First-principles data

Calculations on GaInO8P2 (C2, No. 5) with PBE0 yield a lowest optical phonon frequency at Γ (imaginary shown as negative) of 54.34 cm⁻¹. Calculations on Ba2ZnF6 (barium zinc fluoride) (P-3m1, No. 164) with DD-PBE0 yield a calculated min. direct gap of 10.87 eV. Calculations on Pb6SnTe7 (lead tin telluride) (R-3m, No. 166) with LDA (remark: doubtful) yield an electron effective mass m* of 0.12 m_e. With PET-OMAD-S (machine-learned potential), we obtain for HgZn2CdTe4 (mercury zinc cadmium telluride) (Pm, No. 6) a K_0 of 44 GPa. Calculations on C3Si2Ti (P63mc, No. 186) (+1% uniaxial strain parallel to [0001]) with ωB97X yield a calculated min. direct gap of 6.790 eV. With PET-OMat-S (machine-learned potential), we obtain for Mg2Cd3SeS4 (Cm) a K_0 of 52 GPa. With r²SCAN, we obtain for CaLa2ZrO6 (calcium lanthanum zirconium oxide) (R3, No. 146) a lowest optical phonon frequency at Γ (imaginary shown as negative) of 113.4 cm⁻¹, an ε_∞ (isotropic average) of 4.197, a n_avg (long-wavelength limit, mean over directions) of 2.049 and a birefringence n_∥ − n_⊥ relative to the optic axis of -0.063. Calculations on ZrVI6 (zirconium vanadium iodide) (P-31m, No. 162) (under 8 GPa) with rVV10 (remark: not the ground state) yield a lowest optical phonon frequency at Γ (imaginary shown as negative) of 64.36 cm⁻¹. Calculations on SrCu3O4 (strontium copper oxide) (Cmmm, No. 65) (-1.5% uniaxial strain parallel to [010]) with PBEsol+U yield a net spin moment of 0.2 Bohr magnetons per atom. Calculations on antifluorite dicalcium stannide (+2% uniaxial strain parallel to [001]) with PBEsol yield a calculated min. direct gap of 0.582 eV. When unstrained Ca2Sn (Pnma) is measured, the band gap is 0.9 eV (298 K). Calculations on CN3Nb2V2 (Pm, No. 6) with LDA yield a DOS near E_F (about ±0.2 eV) of 0.537 states/eV per atom. Calculations on the Cr-Au compound CrAu3 (Pm-3m, No. 221) with rSCAN yield an atomic volume of 17 Å^3/atom.